Computed values

DFT-HSE06 gives an O vacancy near the interface of the (001) face of monoclinic HfO₂ on amorphous SiO₂ (z = 4.8 Å into a-SiO₂ (z = 0 at interface 1), bonding neighbors: 2 Si) (remark: one site in one model; a metastable level; this method missed its lab check) an ε(+2/+1) − E_VBM (monoclinic HfO₂) of 1.82 eV, an ε(+2/+1) below the conduction band minimum of monoclinic HfO₂ of 3.86 eV, a thermodynamic charge-state transition energy (+2/+1) measured from the valence band top of amorphous SiO₂ of 2.38 eV, a (+2/+1) charge transition level below the CBM of amorphous SiO₂ of 5.10 eV, an ε(+1/0) − E_VBM (monoclinic HfO₂) of 1.15 eV and an ε(+1/0) below the conduction band minimum of monoclinic HfO₂ of 4.53 eV.